Simulation summary

We ran r²SCAN+rVV10 on a film of cubic Sc3InN(110) on orthorhombic LaYO3(001) (remark: this method failed a lab check: work of separation) and found that its interface separation energy is 2.21 J/m^2.
When the amorphous P0.9La0.1O2.4/GaN heterojunction is calculated with dielectric-dependent PBE0 (remark: a learned potential made the glass), the calculated Eg,ins is 8.620 eV.
When a film of orthorhombic InSbS3(001) on rhombohedral NaHF2(11-20) is calculated with r²SCAN+rVV10, the interface separation energy is 0.17 J/m^2, the shortest nearest-neighbor distance across the interface is 2.70 Å and the interfacial dipole energy is 0.25 eV.
When a film of tetragonal VNi3(101) on cubic La2Hf2O7(110) is calculated with r²SCAN+rVV10, the shortest nearest-neighbor distance across the interface is 1.83 Å and the interfacial dipole energy is 1.27 eV.
We ran r²SCAN with HSE06 band edges on Ni2Si/Si(001), with B segregated at the interface (remark: this method failed its lab check) and found that its n-type Schottky barrier is 0.65 eV and its p-type Schottky barrier is 0.47 eV.
We ran HSE06 with spin–orbit coupling on the interface of Ga0.9375In0.0625As with In0.1875Ga0.8125As0.625P0.375, strained to AlAs (001) and found that its conduction band offset of In0.1875Ga0.8125As0.625P0.375 with respect to Ga0.9375In0.0625As is 0.103 eV, its valence band offset of Ga0.9375In0.0625As with respect to In0.1875Ga0.8125As0.625P0.375 is 0.150 eV, its calculated band gap Eg of Ga0.9375In0.0625As is 1.181 eV and its calculated band gap Eg of In0.1875Ga0.8125As0.625P0.375 is 1.434 eV.
We ran r²SCAN with HSE06 band edges on CoSn2/AlAs(110) (remark: this method failed its lab check) and found that its n-type Schottky barrier is 0.80 eV and its p-type Schottky barrier is 1.20 eV.
When P-6m2 WN(10-10) on Cmcm Sr2Ta2O7(010) is calculated with r²SCAN+rVV10, the shortest nearest-neighbor distance across the interface is 2.06 Å and the interfacial dipole energy is 1.56 eV.
When a film of cubic ScAl3(111) on hexagonal MoS2(0001) is calculated with r²SCAN+rVV10, the shortest nearest-neighbor distance across the interface is 2.63 Å and the interfacial dipole energy is -0.39 eV.
We ran r²SCAN+rVV10 on Zr-terminated SrZrO3(101) with a Sn(100) overlayer and found that its interface distance d_int is 2.68 Å.
We ran r²SCAN+rVV10 with HSE06 band edges on the tetragonal TaO2(110)/monoclinic Y2SiO5(20-1) interface (remark: this method failed a lab check: a barrier's change between two metals on one substrate) and found that its n-type Schottky barrier is 1.77 eV and its p-type Schottky barrier is 4.79 eV.
When a film of rhombohedral B6As(10-11) on cubic InAs(110) is calculated with r²SCAN+rVV10, the interface separation energy is 1.80 J/m^2, the shortest nearest-neighbor distance across the interface is 2.13 Å and the interfacial dipole energy is 0.92 eV.
We ran r²SCAN with HSE06 band edges on TiGe2/AlGaSb2(110) (remark: this method failed a lab check: a barrier's change between two contacts on one III–V crystal; this method failed a lab check: a barrier's change between two nitrides or other such compounds on Si or Ge) and found that its n-type Schottky barrier is 0.41 eV and its p-type Schottky barrier is 0.43 eV.
We ran r²SCAN+rVV10 on a film of orthorhombic Ni2Si(100) on tetragonal CuInS2(101) and found that its shortest nearest-neighbor distance across the interface is 2.19 Å and its interfacial dipole energy is -0.62 eV.
We ran r²SCAN+rVV10 on Cu2WS4/HfNBr bilayer and found that its binding energy between the layers is 12.38 meV Å⁻², its vertical distance between the layers is 3.40 Å and its interface dipole potential step is 0.048 eV.
When YAlO3(001) with an Al(111) overlayer is calculated with r²SCAN+rVV10 (remark: this method failed a lab check: a work of adhesion's change between two substrates), the work of interfacial separation per unit area is 1.29 J/m^2, the adhesion work (no more than twice the surface energy of the metal) is 1.29 J/m^2 and the θc is 75 °.